First-principles data

Hg2SnSiP4 (No. 82) by HSE06 with spin-orbit coupling where it matters, at 300 K -> electron density-of-states effective mass (HSE06) 0.09 m₀
CuAu3O6 (No. 1), temperature: 300 by Boltzmann equation in r2SCAN -> isotropic average of the lattice thermal conductivity tensor at 300 K (Boltzmann transport, r2SCAN meta-GGA) 27.81 W m-1 K-1, r2SCAN BTE phonon thermal conductivity κph in the direction of poorest heat conduction at 300 K 14.66 W m-1 K-1, ratio of maximum to minimum directional lattice thermal conductivity at 300 K from the Boltzmann transport equation with the r2SCAN functional 2.50, mean phonon Γ/ω at 300 K (r2SCAN BTE) 0.49 %, wave-like tunneling fraction of the lattice thermal conductivity at 300 K from the Boltzmann transport equation with r2SCAN 0.20 %